First-principles data

## columbite-type NiNb2O6
r2SCAN+U results
net magnetic moment μ: 0.2 μ_B/atom

## In2V2O7 (Cm)
r2SCAN+U results
net magnetic moment μ: 0.2 μ_B/atom

## UHTeBr (R3m)
r2SCAN+rVV10 results
net magnetic moment μ: 0.5 μ_B/atom

## Tc2MnBe16 (No. 160)
r2SCAN meta-GGA results
net magnetic moment μ: 0.0 μ_B/atom